LDA on PBEsol geometries gives anti-site disordering in hexagonal Zr₄Al₃ [P6/mmm] (long-range order parameter S = 0.01, with 1 fully ordered and 0 fully disordered) (remark: the lattice partly rebuilt itself on relaxing; a cell changed shape, which a film might not allow) a density of states at the Fermi level of 0.84 states/(eV atom) and an energy above the perfect crystal of 0.243 eV/atom. PBEsol + non-self-consistent spin-orbit coupling on rescaled r2SCAN geometries gives a substrate-free layer, 0.41 nm thick, parallel to the (100) plane of tetragonal Ta₂Si [I4/mcm] (4 atomic planes thick, silicon outermost on each side) a density of states at the Fermi level of 0.924 states/(eV atom). r2SCAN gives a free-standing 0.46 nm thick (0001) film of Ti [P63/mmc] (2 atomic layers) (remark: magnetic here, unlike the bulk, perhaps spuriously) a density of states at the Fermi level of 0.480 states/(eV atom). PBEsol on rescaled r2SCAN geometries predicts that a substrate-free layer, 1.1 nm thick, parallel to the (111) plane of cubic OsSi [Pm-3m] (13 atomic planes thick, silicon outermost on each side) has a density of states at the Fermi level of 0.325 states/(eV atom). PBEsol + non-self-consistent spin-orbit coupling on rescaled r2SCAN geometries predicts that a free-standing 0.55 nm thick (001) film of ZrSi2 [Cmcm] (3 atomic layers) has a density of states at the Fermi level of 0.491 states/(eV atom). r2SCAN on PBEsol geometries gives Ti₇₂Si₁₈O₁₀ in amorphous form (melted and then quenched) (remark: a learned potential made the glass) a density of states at the Fermi level of 0.86 states/(eV atom). r2SCAN gives a freestanding 2-nm-diameter nanowire oriented along the [111] direction of cubic IrAl [Pm-3m] (122 atoms per unit cell, composition Al₆₁Ir₆₁) a density of states at the Fermi level of 0.191 states/(eV atom). r2SCAN on PBEsol geometries gives W₆₀B₁₅N₂₅ in amorphous form (melted and then quenched) (remark: some light atoms bonded to each other; a learned potential made the glass) a density of states at the Fermi level of 0.42 states/(eV atom).